Calculated properties

We ran DFT (r2SCAN) on fcc Cu(111) with one adsorbed F atom per cell (89 Å² surface cell) and found that its mean Cu-F bond length between added atoms and the substrate is 2.06 Å.